With PET-OMAD-S (machine-learned potential), we obtain for rhombohedral PbHg$_2$ZnTe$_4$ in R3m a formation energy of -0.2 eV/atom.

Calculations on trigonal ZnGa$_2$GeO$_6$ in P$\bar{3}$m1 with r2SCAN+D3(BJ) yield a formation energy of -1.8 eV/atom.

Calculations on orthorhombic Hf$_5$C$_4$N in Immm with BLYP (remark: doubtful: it includes the strain energy of another functional's geometry) yield a formation energy of -1.2 eV/atom.

With DFT (PBEsol), we obtain for TiTaO4 in I-4m2 a formation energy of -2.9 eV/atom.

Calculations on GeCSn6 in Cmm2 with AM05 (remark: doubtful: it includes the strain energy of another functional's geometry) yield a formation energy of 0.5 eV/atom.

Calculations on MnZnF4 in P-1 with r2SCAN meta-GGA (remark: not the ground state) yield a formation energy of -2.7 eV/atom.

Calculations on monoclinic Sr$_3$Mg$_2$P$_4$ in C2/m with vdW-DF (remark: doubtful: it includes the strain energy of another functional's geometry) yield a formation energy of -1.1 eV/atom.

With HSE06 hybrid DFT, we obtain for tetragonal TiPdAu in I4mm (remark: doubtful: it includes the strain energy of another functional's geometry) a formation energy of -0.7 eV/atom.

With PET-MAD-S 1.6 (machine-learned potential), we obtain for In3Ga3N2As4 in P3m1 a formation energy of -0.2 eV/atom.

Calculations on CaSmCrO4 in Cmc21 with PBE+U yield a formation energy of -3.2 eV/atom.

With r2SCAN+rVV10, we obtain for monoclinic MnAu$_3$Al in P2$_1$/m (remark: doubtful: it includes the strain energy of another functional's geometry) a formation energy of -0.3 eV/atom.

Calculations on orthorhombic Mn$_5$Co in Amm2 with r2SCAN meta-GGA yield a formation energy of 0.4 eV/atom.

Calculations on cubic PdSi$_2$ in Fm$\bar{3}$m with PET-MAD-S 1.6 (machine-learned potential) yield a formation energy of -0.1 eV/atom.

Calculations on monoclinic ordered In$_{0.5}$Al$_{0.5}$Se in Cm with SCAN (remark: doubtful: it includes the strain energy of another functional's geometry) yield a formation energy of -0.8 eV/atom.

With DFT (PBEsol), we obtain for triclinic ordered WMo$_2$Al$_{0.5}$Ga$_{0.5}$ in P1 a formation energy of -0.2 eV/atom.

Calculations on hexagonal Hg$_3$PdGa$_2$Al$_3$ in P$\bar{6}$2m with HSE06 hybrid DFT yield a formation energy of -0.1 eV/atom.